We ran r2SCAN with HSE06 band edges on an arsenic-on-fluorine antisite in tetragonal BaMgAsF (P4/nmm) (remark: further charges may be stable) and found that its transition level ε(2+/1+) measured from the VBM is 0.43 eV, its transition level ε(2+/1+) measured down from the CBM is 1.77 eV, its transition level ε(1+/0) measured from the VBM is 0.83 eV, its transition level ε(1+/0) measured down from the CBM is 1.37 eV, its transition level ε(0/2-) measured from the VBM is 2.01 eV and its transition level ε(0/2-) measured down from the CBM is 0.19 eV.